Calculated properties

Mg3Se2Te [R3m]
functional: HSEsol
calculated minimum direct band gap: 2.55 eV
density: 3.53 g cm⁻³
E_hull (compound itself excluded from the hull): 37 meV per atom

Ac2O2Se [Pnma]
functional: DFT (PBE)
calculated minimum direct band gap: 2.59 eV

Cu2MgS2 [Ibam]
functional: HSEsol
calculated minimum direct band gap: 1.41 eV
density: 4.05 g cm⁻³
E_hull (compound itself excluded from the hull): 115 meV per atom

ordered Hg0.8Cd0.2O [C2]
functional: HSE06+D3
calculated minimum direct band gap: 2.43 eV

F6PdPt [R-3]
functional: DFT (r2SCAN)
calculated minimum direct band gap: 1.85 eV

Be2AlSbO6 [C2]
functional: hybrid DFT (HSE06)
calculated minimum direct band gap: 5.36 eV

FMnO3Ta [Cc]
functional: hybrid DFT (HSE06)
calculated minimum direct band gap: 3.85 eV
density: 6.86 g cm⁻³

F6MgPo [R-3]
functional: hybrid DFT (HSE06)
calculated minimum direct band gap: 6.72 eV

Cu3PS4 [P63mc]
functional: hybrid DFT (HSE06)
calculated minimum direct band gap: 1.76 eV

HfN8P2Th2Zn [C2]
functional: DFT (PBEsol)
calculated minimum direct band gap: 2.37 eV

Ga2Se2S [Imm2]
functional: hybrid DFT (HSE06)
calculated minimum direct band gap: 2.49 eV

CsSi2BO6 [Cc]
functional: hybrid DFT (HSE06)
calculated minimum direct band gap: 5.81 eV

As2Ca4Mn2Te3 [P-3m1]
functional: hybrid DFT (HSE06)
calculated minimum direct band gap: 2.23 eV

ordered Mg0.25Cd0.75S [Pmn21]
functional: hybrid DFT (HSE06)
calculated minimum direct band gap: 2.74 eV

Ca2P2Zn [Cmc21]
functional: hybrid DFT (HSE06)
calculated minimum direct band gap: 2.01 eV

CuS7Sc3Si [P63]
functional: r2SCANh
calculated minimum direct band gap: 2.51 eV
density: 3.42 g cm⁻³
E_hull (compound itself excluded from the hull): 96 meV per atom

PaRbSe3 [P63/mmc]
functional: hybrid DFT (HSE06)
calculated minimum direct band gap: 1.29 eV
calculated band gap with SOC: 1.28 eV

NaCrF4 [P-421m]
functional: hybrid DFT (HSE06)
calculated minimum direct band gap: 5.47 eV

CsCdSbS3 [Ama2]
functional: hybrid DFT (HSE06)
calculated minimum direct band gap: 3.45 eV

F6NbV [I4/mmm]
functional: r2SCAN+U+rVV10
calculated minimum direct band gap: 0.61 eV

ordered In0.5Al0.5As [R3m]
functional: hybrid DFT (HSE06)
calculated minimum direct band gap: 1.32 eV

BrClSn [P63mc]
functional: hybrid DFT (HSE06)
calculated minimum direct band gap: 3.81 eV
calculated band gap with SOC: 3.43 eV

rhombohedral AsF6K [R-3]
functional: hybrid DFT (HSE06)
calculated minimum direct band gap: 8.11 eV
density: 3.13 g cm⁻³
E_hull (compound itself excluded from the hull): -232 meV per atom

BiIRu [P21/m]
functional: hybrid DFT (HSE06)
calculated minimum direct band gap: 0.39 eV